We ran HSE06 hybrid DFT on CoHfNiZr (Amm2) (+1% biaxial strain in the (001) plane) and found that its theoretical E_gap is 0.00 eV.
We ran DD-RSH-CAM on O2RbTl (R3m) (on the lattice of KTlO2) and found that its theoretical E_gap is 3.16 eV.